- Ti4Ru5Sb2 (space group P3m1): r2SCAN volume 16.0 Å³ per atom